Q: What does SevenNet-l3i5 (machine-learned potential) give for Zr2Mo3Ni (R-3m)?
A: The elastic constant C44 is 28.89 GPa, the Poisson's ratio (Hill average) is 0.421, the longitudinal speed of sound in a polycrystal is 4.973 km/s, the transverse speed of sound in a polycrystal is 1.836 km/s and the elastic Debye temperature is 239.2 K.

Q: What does MACE-MPA-0+D3(BJ) (machine-learned potential) give for CdHg3ZnTe5 (R3m)?
A: The elastic constant C44 is 11.02 GPa, the Poisson's ratio (Hill average) is 0.356, the longitudinal speed of sound in a polycrystal is 2.892 km/s, the transverse speed of sound in a polycrystal is 1.368 km/s and the elastic Debye temperature is 141.6 K.

Q: What does Stillinger-Weber (force field) give for Cd5SeTe4 (I-4m2)?
A: The elastic constant C44 is 25.29 GPa, the Poisson's ratio (Hill average) is 0.292, the longitudinal speed of sound in a polycrystal is 3.538 km/s, the transverse speed of sound in a polycrystal is 1.917 km/s and the elastic Debye temperature is 199.2 K.

Task: estimate the MACE-MPA-0 (machine-learned potential) result for InGa5P2Bi4 (P3m1).
Answer: elastic constant C44 12.15 GPa, Poisson's ratio (Hill average) 0.367, longitudinal speed of sound in a polycrystal 3.133 km/s, transverse speed of sound in a polycrystal 1.434 km/s and elastic Debye temperature 155.5 K

Task: estimate the PET-OMat-S (machine-learned potential) result for La2CoCuGe2 (P-6m2).
Answer: elastic constant C44 30.34 GPa, Poisson's ratio (Hill average) 0.353, longitudinal speed of sound in a polycrystal 4.008 km/s, transverse speed of sound in a polycrystal 1.911 km/s and elastic Debye temperature 229.5 K

Task: estimate the PET-OMat-S (machine-learned potential) result for Ga3AlNAs3 (P3m1).
Answer: elastic constant C44 32.87 GPa, Poisson's ratio (Hill average) 0.300, Vickers hardness (empirical estimate) 4.842 GPa, longitudinal speed of sound in a polycrystal 4.851 km/s, transverse speed of sound in a polycrystal 2.591 km/s and elastic Debye temperature 314.2 K

Task: estimate the GGA-PBEsol result for NbMnAl (P63/mmc).
Answer: elastic constant C44 45.21 GPa, Poisson's ratio (Hill average) 0.317, longitudinal speed of sound in a polycrystal 5.963 km/s, transverse speed of sound in a polycrystal 3.089 km/s and elastic Debye temperature 420.6 K

Q: What does SevenNet-0 (machine-learned potential) give for FeCoGa (I4mm) (remark: doubtful: it relaxed to a cell whose proportions differ from the given one's by over 8%)?
A: The elastic constant C44 is 66.68 GPa, the Poisson's ratio (Hill average) is 0.380, the longitudinal speed of sound in a polycrystal is 4.798 km/s, the transverse speed of sound in a polycrystal is 2.112 km/s and the elastic Debye temperature is 309.0 K.

Task: estimate the PET-OMat-S (machine-learned potential) result for CrNi2Rh (P4/mmm).
Answer: elastic constant C44 150.5 GPa, Poisson's ratio (Hill average) 0.268, longitudinal speed of sound in a polycrystal 5.951 km/s, transverse speed of sound in a polycrystal 3.351 km/s and elastic Debye temperature 485.1 K

Task: estimate the PET-OMat-S (machine-learned potential) result for Y2Pt5P2 (P4/mmm).
Answer: elastic constant C44 51.62 GPa, Poisson's ratio (Hill average) 0.385, longitudinal speed of sound in a polycrystal 3.979 km/s, transverse speed of sound in a polycrystal 1.721 km/s and elastic Debye temperature 224.5 K

Q: What does PET-OMat-S (machine-learned potential) give for NbRu2Cu (P4/mmm)?
A: The elastic constant C44 is 149.2 GPa, the Poisson's ratio (Hill average) is 0.296, the longitudinal speed of sound in a polycrystal is 5.833 km/s, the transverse speed of sound in a polycrystal is 3.140 km/s and the elastic Debye temperature is 429.5 K.

Task: estimate the PET-OMat-S (machine-learned potential) result for BaLaSn2O6 (P4/mmm).
Answer: elastic constant C44 55.65 GPa, Poisson's ratio (Hill average) 0.284, longitudinal speed of sound in a polycrystal 5.691 km/s, transverse speed of sound in a polycrystal 3.123 km/s and elastic Debye temperature 419.6 K

Q: What does PET-OMAD-S+D3(BJ) (machine-learned potential) give for AlPGeS (P3m1)?
A: The elastic constant C44 is 24.91 GPa and the Poisson's ratio (Hill average) is 0.225.

Task: estimate the PET-OMat-S (machine-learned potential) result for Mo3InC2 (P63/mmc).
Answer: elastic constant C44 80.92 GPa, Poisson's ratio (Hill average) 0.294, longitudinal speed of sound in a polycrystal 5.688 km/s, transverse speed of sound in a polycrystal 3.070 km/s and elastic Debye temperature 430.1 K